First-principles data

compound, symmetry, system, theory, shortest distance between the two Zr atoms [Å]
W6ZrB7, "P-1, triclinic", near configuration, r2SCAN meta-GGA, 2.838
Sn7ZrPt8, "Pmm2, orthorhombic", intermediate pair, r2SCAN meta-GGA, 4.172
Zr2Rh25, R-3m, far pair, r2SCAN meta-GGA, 4.708